We ran r2SCAN+rVV10 on TiCl4 adsorbed on a full inhibitor layer of aniline (bound by aniline + OH* → C6H6N* + H2O; 2.7 per nm²) on amorphous TiO2 with 4.1 OH per nm² (1.46 nm² cell) (remark: one patch of a glass that a learned potential made) and found that its shortest distance from the molecule's Cl to the surface's Ti is 2.55 Å, its shortest distance from the molecule's Ti to an inhibitor's N is 2.18 Å, its shortest distance from the molecule's Ti to the surface's O is 2.02 Å, its height of the precursor's Ti above the undisturbed layer's top heavy atom is -2.9 Å and its net Bader charge of the adsorbed molecule is -0.21 e.
When MoOCl4 adsorbed on a full inhibitor layer of aniline (bound by aniline → C6H6N* + ½ H2; 4.5 per nm²), less one molecule per cell, on bare TiN(100) (1.78 nm² cell) is calculated with r2SCAN+rVV10, the shortest distance from the molecule's Cl to the surface's Ti is 2.40 Å, the shortest distance from the molecule's O to the surface's Ti is 1.91 Å, the height of the precursor's Mo above the undisturbed layer's top heavy atom is -3.6 Å and the net Bader charge of the adsorbed molecule is -1.67 e.